Simulation summary

Within hybrid DFT (HSE06), the Fe_Ga–Be_Ga complex in gallium mononitride (charge -1, spin 5/2, about C1 symmetry, nucleus: Ga with 4 N at 1.93 to 1.97 Å, 3.12 Å from the atom with the most spin, mean of 2 alike) (remark: the isotropic part lacks core polarization) is found to have a Fermi contact term for ⁶⁹Ga of 9.00 MHz and an axial hyperfine coupling constant b of ⁶⁹Ga (with A∥ = a + 2b) of 1.08 MHz.